Cu2GeTeS2 (space group Cc) by DFT-HSE06 => theoretical direct band gap 1.38 eV, theoretical band gap in the presence of spin-orbit coupling 1.33 eV, ρ 5.10 g/cm³, energy above the convex hull of competing phases 5 meV per atom
CaZn2F6 (space group Pbcn) by DFT-HSE06 => theoretical direct band gap 6.95 eV
rhombohedral BaTiO3 (space group R3m) by DFT-HSE06 => theoretical direct band gap 4.35 eV, theoretical band gap in the presence of spin-orbit coupling 3.97 eV [observed: BaTiO3 (P4mm): band gap = 3.05 eV (ceramic, 298 K); BaTiO3 (tetragonal, P4mm): smallest direct gap = 3.13 eV (single crystal, 298 K, from k^2 extrapolation, optical absorption edge)]
Ag2CdO4 (space group I4_1/amd) by DFT-HSE06 => theoretical direct band gap 2.27 eV
FeTiO3 (space group P-1) by r2SCAN+U => theoretical direct band gap 2.06 eV
Mg3HgTe4 (space group P-43m) by r2SCAN+rVV10 => theoretical direct band gap 1.56 eV
NaTlO (space group C2/m) by DFT-HSE06 => theoretical direct band gap 1.80 eV, theoretical band gap in the presence of spin-orbit coupling 1.26 eV
Ag3TaS4 (space group P-43m) by DFT-HSE06 => theoretical direct band gap 3.33 eV
Ba4TiN4 (space group P-1) by DFT-HSE06 => theoretical direct band gap 1.76 eV
Cu2MgSiSe2S2 (space group Pmn2_1) by DFT-HSE06 => theoretical direct band gap 2.76 eV, theoretical band gap in the presence of spin-orbit coupling 2.75 eV
Si2H2S3 (space group P-42_1c) by DFT-HSE06 => theoretical direct band gap 4.24 eV
Cu2InGaSe4 (space group I-4) by DFT-HSE06 => theoretical direct band gap 1.11 eV, theoretical band gap in the presence of spin-orbit coupling 1.04 eV, ρ 5.54 g/cm³, energy above the convex hull of competing phases 3 meV per atom
La3O3(PO4) (space group C2/m) by DFT-HSE06 => theoretical direct band gap 5.57 eV
CaZrN2 (space group R-3m) by r2SCANh => theoretical direct band gap 2.10 eV, theoretical band gap in the presence of spin-orbit coupling 1.39 eV, ρ 5.00 g/cm³, energy above the convex hull of competing phases -171 meV per atom
MgBe2Se3 (space group Cc) by DFT-HSE06 => theoretical direct band gap 3.83 eV
Tl2SrO2 (space group R-3m) by DFT-HSE06 => theoretical direct band gap 2.62 eV